Calculated properties

amorphous Al2O3 between Mo(110) electrodes, Al atom (bonded to 4 O at 1.70 to 1.82 Å; 5.2 Å into the amorphous Al2O3 from the electrode's outer plane) in a stack by r2SCAN ΔSCF (remark: atoms' shifts narrowly missed their lab check; one small model of the interface; the stack has a lower, rebuilt form; the shift's zero is unsure by a few tenths of an eV; the frozen core made Al's shifts 12% off in test molecules) → Al 2p BE shift (reference: mean peak position in amorphous Al₂O₃, 3–5.5 Å from the metal) -0.24 eV
In-Ga-O in the amorphous phase (In:Ga at. ratio 1:5), O atom (bonded to 1 In and 2 Ga at 1.81 to 2.22 Å), defect-free, melt-quenched sample 6 by LAK on r2SCAN geometries (remark: such values missed their lab check; a learned potential made the glass) → C_Q (e²qQ/h) of ¹⁷O 4.90 MHz
nitrogen substituting for oxygen in amorphous gallium zinc oxide with Ga:Zn = 1:2, original O-site coordination: 1 Ga + 3 Zn at 1.85, 2.01, 2.01 and 2.10 Å, respectively by HSE06 (relaxed in HSE06) (remark: a learned potential made the glass; not checked against measurements, and a related check on crystals missed; the RPA puts such levels lower in energy; one site in one model; may include the glass's own relaxation) → (-/+) charge transition level below the CBM 1.59 eV
CoSi [P213], interstitial S, most stable site, S next to 3 Co and 2 Si, host Si displaced off the lattice sites by DFT (r2SCAN) (remark: rough, from a coarse k-mesh) → relaxation volume 22.5 Å3